r²SCAN, initial state alone run on Ca₃Lu₂CrFe₄C₁₀ [Amm2], element: C finished: mean initial-state EB(C 1s) = 284.02 eV, maximum C 1s BE difference between sites (initial-state estimate) = 0.37 eV